First-principles data

Crystal & Space group & System & Functional & Remark & Result \\
\hline
tetragonal Au2CuIn (100) surface & I4/mmm, No. 139 & 6.3 Å thick layer & DFT-LDA & - & vacuum work function 4.68 eV \\
tetragonal AuPdPtTi & I-4m2, No. 119 & - & EAM (force field) & - & Hill shear modulus 33.46 GPa; E_Hill 94.29 GPa; elastic stiffness c11 192.7 GPa; elastic stiffness c12 148.0 GPa; elastic stiffness c13 169.6 GPa; elastic stiffness c33 210.2 GPa \\
trigonal Cu3In4Ni5 & P3m1, No. 156 & Sn dopant on an In site (SnIn) (next to 3 Cu, 3 In and 8 Ni), on 1 of 12 sublattice sites & HSE & - & density of electronic states g(E) within roughly 0.4 eV on either side of the Fermi level 0.361 states/eV per atom \\
tetragonal Fe2NiV & P4/mmm, No. 123 & neutral vacancy on the Ni sublattice (v_Ni), cell size N_atoms = 32 & r²SCAN & doubtful & average outward breathing displacement of the defect's nearest neighbours -0.029 Å; largest displacement of a host atom 0.102 Å \\